First-principles data

hybrid DFT (HSE06) gives the complex formed by a C-for-Al substitution and interstitial O (C_{Al}–O_{i}) in alpha-alumina (charge +2, spin 1/2, about C1 symmetry, nucleus: Al with 6 O at 1.85 to 1.99 Å, 1.86 Å from the atom with the most spin) an aluminum-27 nuclear quadrupole coupling eQV_zz/h of 2.81 MHz, a quadrupole asymmetry parameter of 0.83, a net unpaired spin inside the atomic Voronoi polyhedron of -0.003 electrons, a s contribution to the site's PAW-sphere spin magnetisation of -0.002 electrons, a l = 1 component of the spin population in the atom's PAW sphere of -0.004 electrons and an atomic d spin population ρd (PAW sphere) of 0.001 electrons.
DD-PBE0 on HSE06 geometries predicts that Al on N's site in wurtzite AlN (P63mc) (charge -1, spin 1/2, about Cs symmetry, nucleus: Al with 3 N at 1.89 to 1.90 Å and 1 Al at 2.25 Å, 2.25 Å from the atom with the most spin) has an aluminum-27 nuclear quadrupole coupling eQV_zz/h of -7.30 MHz and a net unpaired spin inside the atomic Voronoi polyhedron of 0.014 electrons.